{"formula": "non-crystalline Al2O3 layer over a non-crystalline In3GaZn2O8 underlayer", "case": "O atom (bonded to 3 Al at 1.77 to 1.97 Å; 2.8 Å from the defect's centre; 2.6 Å into the amorphous Al2O3 from the interface) at an O vacancy (charge 0; 4.2 Å into the amorphous Al2O3 from the interface) in a stack", "xc": "r2SCAN ΔSCF on HSE06 geometries", "remark": "atoms' shifts narrowly missed their lab check; one small model of the interface; includes this model's interface dipole", "O 1s BE shift (reference: mean peak position inside the amorphous In3GaZn2O8, defect absent) [eV]": 1.02}
{"formula": "amorphous In2O3", "case": "O atom (neighbours In at 2.09 Å (which has 5 O), In at 2.18 Å (5 O), In at 2.29 Å (5 O), In at 2.45 Å (7 O); 2.47 Å from the defect) at an O vacancy holding one H (charge +1; as H on metal; the missing O was bonded to 3 In; nearest metals In at 1.6 Å, In at 2.2 Å, In at 2.4 Å, In at 3.1 Å and In at 3.8 Å)", "xc": "r2SCAN ΔSCF", "remark": "not checked against measurements; a learned potential made the glass; includes a lasting rearrangement of the glass; without the cell's charged background, about 0.2 eV higher per unit of positive charge", "O 1s core-level shift (CLS) from the mean O binding energy in the pristine film [eV]": 0.03}
{"formula": "a-InGaZnO4 obtained at a quenching rate of 3 K ps⁻¹", "case": "O atom (of a hydroxyl; neighbours Ga at 1.88 Å (which has 4 O), In at 2.18 Å (6 O); H at 0.997 Å; 1.0 Å from the defect) at interstitial H (charge +1; as a hydroxyl; nearest metals Ga at 2.3 Å, In at 2.5 Å, In at 2.8 Å, In at 3.1 Å and Zn at 3.2 Å)", "xc": "LAK ΔSCF on r2SCAN geometries", "remark": "a learned potential made the glass; without the cell's charged background, about 0.2 eV higher per unit of positive charge", "O 1s core-level shift (CLS) from the mean O binding energy in the pristine film [eV]": 1.39}
{"formula": "(101) surface of α-cristobalite SiO2 with a single-silanol density of 4.9 nm⁻²", "case": "O atom (in Cl2HMoOS; bonded to Mo) of the adsorbed product of the step O-MoOCl3* + H2S → O-MoOCl2(SH)* + HCl (earlier: MoOCl4 binds at O-H and loses Cl as HCl), surface coverage 0.61 nm⁻²", "xc": "r2SCAN ΔSCF on r2SCAN+rVV10 geometries", "remark": "not checked against measurements; the product may have lower forms", "O 1s XPS chemical shift referenced to the O atom bonded to Mo in the free MoOCl4 molecule [eV]": -1.21, "initial-state contribution to the O 1s core-level shift relative to O bonded to Mo in gas-phase MoOCl4 [eV]": -0.42, "electronic relaxation part of the oxygen 1s XPS shift, referenced to O attached to Mo in MoOCl4 vapour [eV]": -0.79}
{"formula": "hydroxylated m-ZrO2(-111) at a bridging OH coverage of 4.5 nm⁻²", "case": "O atom (in C2F3O2; bonded to C; accepting 2 H bonds from O) of reacted CF3COOH (split into C2F3O2 (on Zr) and H (on O)), surface coverage 0.75 nm⁻²", "xc": "PBEsol ΔSCF on r2SCAN+rVV10 geometries", "remark": "not checked against measurements; other products may be lower", "O 1s XPS chemical shift referenced to the O atom bonded to C in the free CF3COOH molecule [eV]": -2.37}
{"formula": "sapphire (Al2O3)", "case": "Sb_Al, charge +2, atom: O with 3 Al at 1.89 to 2.06 Å and 1 Sb at 1.93 Å, 1.9 Å from the defect", "xc": "PBEsol ΔSCF on r2SCAN geometries", "remark": "such values missed their lab check", "change in oxygen 1s binding energy from its perfect-crystal value [eV]": 1.63}
{"formula": "ZrO2-on-SiO2 dielectric stack on the (001) surface of silicon", "case": "O atom (bonded to 1 Si at 1.60 Å and 2 Zr at 2.09 to 2.25 Å; 0.2 Å into the amorphous ZrO2 from the SiO2/ZrO2 interface nearest the channel's lower face) in a stack", "xc": "r2SCAN ΔSCF on HSE06 geometries", "remark": "atoms' shifts narrowly missed their lab check; one small model of the interface; includes this model's interface dipole", "shift in oxygen 1s binding energy from the average for atoms inside the amorphous SiO2 layer atop the channel [eV]": -0.70}
{"formula": "Al2O3/Al0.25Ga0.75N(0001) interface", "case": "O atom (bonded to 4 Al at 1.86 to 2.25 Å; 3.2 Å into the amorphous Al2O3 from the interface at the N face (000-1) of Al0.25Ga0.75N) in a stack", "xc": "HSE06 ΔSCF", "remark": "atoms' shifts narrowly missed their lab check; one small model of the interface; the glass has partly ordered", "O 1s binding energy shift relative to the average inside the amorphous Al2O3 [eV]": 0.34}
{"formula": "amorphous In-Ga oxide (In:Ga = 1:1)", "case": "O atom (neighbours Ga at 1.87 Å (which has 4 O), Ga at 1.94 Å (5 O), In at 2.23 Å (7 O), In at 2.29 Å (6 O)), defect-free, quenched sample 4", "xc": "LAK ΔSCF on r2SCAN geometries", "remark": "not checked against measurements; a learned potential made the glass", "O 1s core-level shift (CLS) from the mean O binding energy in the pristine film [eV]": 1.02}
{"formula": "non-crystalline Al2O3 layer over a non-crystalline InGaZnO4 underlayer", "case": "O atom (bonded to 1 H at 0.98 Å, 1 Al at 1.94 Å and 1 Ga at 1.94 Å; bonded to the added H; 0.9 Å into the amorphous InGaZnO4 from the interface) at a Ga vacancy with added 2 H (charge -1; 2.0 Å into the amorphous InGaZnO4 from the interface) in a stack", "xc": "r2SCAN ΔSCF on HSE06 geometries", "remark": "atoms' shifts narrowly missed their lab check; one small model of the interface; includes a wider rearrangement of the stack; a lower structure may be missing", "O 1s binding energy shift with respect to the same atom without the defect [eV]": 1.03}
{"formula": "HfO2-on-SiO2 dielectric stack on the (001) surface of silicon", "case": "O atom (bonded to 2 Si at 1.62 Å with an angle of 146°; 2.5 Å into the amorphous SiO2 from the Si/SiO2 interface at the channel's upper face) in a stack", "xc": "r2SCAN ΔSCF on HSE06 geometries", "remark": "atoms' shifts narrowly missed their lab check; one small model of the interface", "shift in oxygen 1s binding energy from the average for atoms inside the amorphous SiO2 layer atop the channel [eV]": -0.01}
{"formula": "ZnO", "case": "nearest-neighbor F_O–Vac_Zn pair, charge -1, atom: O with 3 Zn at 1.88 to 1.89 Å, 2.1 Å from the defect", "xc": "HSE06 ΔSCF on r2SCAN geometries", "remark": "such values missed their lab check", "change in oxygen 1s binding energy from its perfect-crystal value [eV]": -1.56}